* Mg4Ag3Au (Im-3m): PBEsol theoretical density 7.317 g/cm³, average distance from each atom to its closest neighbor 2.834 angstrom, lattice parameter a 6.545 angstrom, average distance between Au and its 8 nearest neighbours 2.834 angstrom, average distance between Ag and its 8 nearest neighbours 2.834 angstrom
* Hf3TiO8 (Immm): LAK (remark: doubtful: it includes the strain energy of another functional's geometry) heat of formation -3.78 eV atom⁻¹
* Sr4AlTaO8 (C2/m): PBE lattice parameter a 13.26 angstrom, length of lattice vector b 3.949 angstrom, c-axis length 7.834 angstrom, interaxial angle β in the conventional cell 107.2 deg
* orthorhombic iridium monosilicide(001) surface, 12.5 Å film: r2SCAN (remark: doubtful: it includes the strain energy of another functional's geometry) surface energy γ 2.42 J/m2
* FeNi3B4 (Pm): PBEsol lattice parameter a 3.905 angstrom, length of lattice vector b 2.965 angstrom, c-axis length 5.661 angstrom
* beta-Y2Si2O7 (C2/m), (110) surface, 10.7 Å film: PBEsol E_vac − E_CBM 2.10 eV
* Ti5MoN6 (C2/m): r2SCAN heat of formation -1.70 eV atom⁻¹
* Al3In (I4/mmm), V_In⁰, 36-atom cell: PBE density of states within about 0.4 eV of the Fermi energy 0.461 states/eV per atom